Computed values

## Hf4Ni3P8 (P-4m2)
rMS-RPBEl results
DOS within ~0.4 eV of E<sub>F</sub>: 0.387 states/eV per atom